Calculated properties

Calculations on MnMo7 in #229 (transition: Curie) with PBE linear response, mean field yield a Curie temperature TC in the mean-field approximation (linear-response method) of 432 K. With PBE linear response, mean field, we obtain for C15 Fe2Sc (transition: Curie) a Curie temperature TC in the mean-field approximation (linear-response method) of 901 K.